Q: What does r2SCAN+rVV10 with HSE06 band edges give for the AlSb(110) (F-43m)/GeS(100) (Pnma) interface?
A: The VBM of the film relative to the substrate is 0.734 eV and the CBM of the film relative to the substrate is 0.599 eV.

Task: estimate the r2SCAN+rVV10 with HSE06 band edges result for the GaF3(01-12) (R-3c)/HfO2(010) (Pbca) interface.
Answer: VBM of the film relative to the substrate -2.17 eV and CBM of the film relative to the substrate -0.414 eV

Task: estimate the r2SCAN+rVV10 with HSE06 band edges result for the KF(100) (Fm-3m)/BiVO4(010) (C2/c) interface.
Answer: VBM of the film relative to the substrate -2.12 eV and CBM of the film relative to the substrate 3.14 eV

Q: What does r2SCAN+rVV10 with HSE06 band edges give for the NaRhO2(10-14) (R-3m)/CdGeAs2(101) (I-42d) interface?
A: The VBM of the film relative to the substrate is -0.963 eV and the CBM of the film relative to the substrate is 1.83 eV.

Q: What does r2SCAN+rVV10 with HSE06 band edges give for the LaScO3(001) (Pnma)/SrTiO3(110) (Pm-3m) interface, coincidence cell 2?
A: The VBM of the film relative to the substrate is -0.0197 eV and the CBM of the film relative to the substrate is 2.48 eV.

Q: What does r2SCAN+rVV10 with HSE06 band edges give for the Cs2ZrCl6(100) (Fm-3m)/MgCN2(11-20) (R-3m) interface?
A: The VBM of the film relative to the substrate is -1.51 eV and the CBM of the film relative to the substrate is -1.61 eV.

Task: estimate the r2SCAN+rVV10 with HSE06 band edges result for the GdScO3(001) (Pnma)/NaCl(110) (Fm-3m) interface, coincidence cell 3 (remark: 4f levels left out).
Answer: VBM of the film relative to the substrate 1.49 eV and CBM of the film relative to the substrate 1.09 eV

Task: estimate the r2SCAN+rVV10 with HSE06 band edges result for the Cs2O(0001) (R-3m)/InP(110) (F-43m) interface, coincidence cell 3.
Answer: VBM of the film relative to the substrate 1.18 eV and CBM of the film relative to the substrate 2.07 eV